Computed values

Compound  Symmetry  System  Theory  Result
C<sub>4</sub>MoTi<sub>2</sub>W  C2/m  biaxially strained by +3% in the (001) plane, cell otherwise fixed  PET-MAD-S 1.6 (machine-learned potential)  energy relative to the unstrained cell 34.10 meV/atom; mean in-plane stress, positive in tension 16.59 GPa
wurtzite boron nitride  -  -1.6% strain applied along the [11-20] axis  DFT (PBE)  energy relative to the unstrained cell 4.503 meV/atom; uniaxial stress, positive in tension -15.17 GPa